An O atom (neighbours Ga at 1.80 Å (which has 4 O), Zn at 1.95 Å (4 O), In at 2.13 Å (5 O)) in underdense amorphous InGaZnO4 of density 4.75 g/cm³ (undefected host, quenched structure no. 7, broadening width 1 eV, energies corrected to reproduce the experimental peak in ZnO) was studied in r2SCAN with half a core hole (remark: not checked against measurements; a learned potential made the glass), where its O K-edge XAS peak cross-section (1st of 2 peaks) equals 1.22 Mb and its oxygen K-edge photoabsorption cross section at peak 2 of 2 equals 0.66 Mb.
Within r2SCAN with half a core hole, an O atom (neighbours Ga at 1.86 Å (which has 4 O), Ga at 1.87 Å (4 O), Zn at 1.97 Å (4 O); 2.23 Å from the defect) at an O vacancy (charge +2; the missing O was bonded to 2 Ga and 1 Zn; nearest metals Ga at 2.0 Å, Zn at 2.4 Å, Ga at 2.9 Å, Ga at 3.0 Å and Ga at 3.1 Å) in a-Ga-Zn-O (cation ratio Ga:Zn = 5:1) (smeared by 1 eV, energy axis anchored to the peak position measured for ZnO) (remark: not checked against measurements; a learned potential made the glass; includes a lasting rearrangement of the glass) is found to have a σ_peak of the O K-edge absorption (single peak) of 1.24 Mb.